Simulation summary

Calculations on substitutional Hf on the In site in InP (defect charge of +1) with r2SCAN yield a direction-independent on-site spring constant k of hafnium of 14.1 eV/Å².
With HSE06, we obtain for Hf on Ga's site in β-Ga2O3 [C2/m] (octahedral Ga site, charge +1) an on-site spring constant k_min of hafnium in the most compliant direction of 20.9 eV/Å², an on-site force constant of Hf along the intermediate principal axis of 26.7 eV/Å² and a maximum principal value of the onsite force-constant tensor Φ_ii of the hafnium atom of 30.1 eV/Å².
With PBEsol, we obtain for substitutional Hf on the Ga site in GaInO4Zn [#160] (ordered cell, defect charge +1) (remark: its small supercell probably lowers the symmetry) an on-site spring constant k_min of hafnium in the most compliant direction of 23.9 eV/Å², an on-site force constant of Hf along the intermediate principal axis of 33.4 eV/Å² and a maximum principal value of the onsite force-constant tensor Φ_ii of the hafnium atom of 33.4 eV/Å².
Calculations on Hf on Be's site in wurtzite BeO [P63mc] (charge +2) with PBEsol (remark: rough, as a distortion around the defect is nearly unstable) yield an on-site spring constant k_min of hafnium in the most compliant direction of 32.0 eV/Å², an on-site force constant of Hf along the intermediate principal axis of 42.4 eV/Å² and a maximum principal value of the onsite force-constant tensor Φ_ii of the hafnium atom of 42.4 eV/Å².
With r2SCAN, we obtain for monoclinic HfO2 [P21/c] an on-site spring constant k_min of hafnium in the most compliant direction of 23.6 eV/Å², an on-site force constant of Hf along the intermediate principal axis of 24.7 eV/Å² and a maximum principal value of the onsite force-constant tensor Φ_ii of the hafnium atom of 25.1 eV/Å².
Calculations on substitutional Hf on the Zn site in OZn (defect charge of +2) with r2SCAN yield an on-site spring constant k_min of hafnium in the most compliant direction of 28.0 eV/Å², an on-site force constant of Hf along the intermediate principal axis of 34.3 eV/Å² and a maximum principal value of the onsite force-constant tensor Φ_ii of the hafnium atom of 34.3 eV/Å².